We ran r2SCAN ΔSCF on r2SCAN+rVV10 geometries on a surface N atom (bonded to 3 H and Ga; donating 2 H bonds to N, donating an H bond to O; 0.1 Å below the adsorbate-free surface's top heavy atom) beside reacted acetic acid (split into C2H3O2 (with no bond to the surface) and H (on N)) on (0001) face of GaN with three quarters of its outermost gallium atoms bound to NH2 and the remainder to NH3 (surface coverage 0.95 nm⁻²) (remark: its lab check passed, but had no case like this; the slab has an unscreened polarization field; other products may be lower) and found that its screening component of the substrate-referenced nitrogen 1s binding-energy shift is 1.54 eV.